First-principles data

- Zn13Al3 [Amm2, orthorhombic]: r2SCAN ρλ product along the least favorable axis 13.1 ×10⁻¹⁶ Ω m²
- FeIrO5 [P-1, triclinic]: r2SCAN+U ρλ product along the least favorable axis 46.5 ×10⁻¹⁶ Ω m², charge-current spin polarization Pj -9 %
- YSc5Sb6 [C2/m]: r2SCAN+rVV10 ρλ product along the least favorable axis 54.1 ×10⁻¹⁶ Ω m²
- CaAgAu3 [Cmcm]: r2SCAN ρλ product along the least favorable axis 21.5 ×10⁻¹⁶ Ω m²